Crystal  Space group  System  Theory  Remark  Near-Fermi-level density of states (DOS, window half-width ≈ 0.4 eV) [states/eV per atom]
TaNb2ReS8  Imm2  Se substituting for S (site 3 of 4), 1 in 16  r2SCAN  doubtful: the cells may differ in a second way, such as a distortion that only some of them made, so their differences needn't come from the stated change  0.346
In7N6As  P1  -  PBEsol  -  0.066